First-principles data

tetragonal Mn3FeCo4 in P4/mmm; DFT (r2SCAN); formation energy: -0.16 eV/atom
trigonal Sr2YbS3 in P-3m1; r2SCAN+rVV10; formation energy: -2.47 eV/atom
monoclinic Zn2ScO2(PO4) in C2/c; DFT (r2SCAN); formation energy: -2.48 eV/atom
cubic V6NiPt in Pm-3; DFT (r2SCAN); formation energy: -0.32 eV/atom
orthorhombic ordered Cs0.75K0.25Cl in Cmmm; r2SCAN+rVV10; formation energy: -2.28 eV/atom
CaRhPtSi2 in I-4m2; DFT (r2SCAN); formation energy: -1.01 eV/atom
In3NpF7 in Cm; DFT (r2SCAN); formation energy: -2.77 eV/atom
cubic In3PaF8 in Pm-3m; DFT (r2SCAN); formation energy: -2.92 eV/atom
orthorhombic Cu5Al2 in Cccm; DFT (r2SCAN); formation energy: -0.15 eV/atom
NaPbPdO4 in C2/c; DFT (r2SCAN); formation energy: -1.00 eV/atom
triclinic RbNTeO3F4 in P-1; DFT (r2SCAN); formation energy: -1.67 eV/atom
tetragonal NiIr2Zn4 in I4/mmm; DFT (r2SCAN); formation energy: -0.25 eV/atom
tetragonal Fr4Ag3Cl10 in I4/mmm; r2SCAN+rVV10; formation energy: -1.48 eV/atom
monoclinic Co2PdSe6 in C2/m; r2SCAN+rVV10; formation energy: -0.28 eV/atom
monoclinic Na4CuTeO6 in C2/c; DFT (r2SCAN); formation energy: -1.56 eV/atom
Na4Ce3MnSe8 in R-3m; r2SCAN+rVV10; formation energy: -1.70 eV/atom
Cs2KAl3F12 in R-3m; DFT (r2SCAN); formation energy: -3.67 eV/atom
tetragonal Ba2Rh3IrGe4 in P-4m2; DFT (r2SCAN); formation energy: -0.80 eV/atom
hexagonal Zr5Ge3B in P63/mcm; DFT (r2SCAN); formation energy: -0.90 eV/atom
monoclinic K2Co(CO3)2·4H2O in P21/c; r2SCAN+U+rVV10; formation energy: -1.43 eV/atom
ZnScInTe3 in Pnma; r2SCAN+rVV10; formation energy: -0.81 eV/atom
MgNb3Fe8 in R3m; DFT (r2SCAN); formation energy: 0.00 eV/atom
RbCd(SCN)3 in P21/c; DFT (r2SCAN); formation energy: -0.17 eV/atom
orthorhombic CaAgAu2 in Cmcm; DFT (r2SCAN); formation energy: -0.51 eV/atom
triclinic TiSe2I2 in P-1; r2SCAN+rVV10; formation energy: -0.80 eV/atom
ZnAlMoO4 in Cmcm; r2SCAN+U; formation energy: -2.34 eV/atom
tetragonal La2ScPt2 in P4/mbm; DFT (r2SCAN); formation energy: -1.02 eV/atom
monoclinic K2LiF4 in C2/m; DFT (r2SCAN); formation energy: -2.56 eV/atom
monoclinic Cs2RbKV2O7 in C2/m; DFT (r2SCAN); formation energy: -2.47 eV/atom
tetragonal YbTe2 in P4/nmm; r2SCAN+rVV10; formation energy: -1.24 eV/atom
tetragonal vanadium digermanide in I4/mmm; DFT (r2SCAN); formation energy: -0.08 eV/atom
BaSbSe3 in P21/c; r2SCAN+rVV10; formation energy: -1.06 eV/atom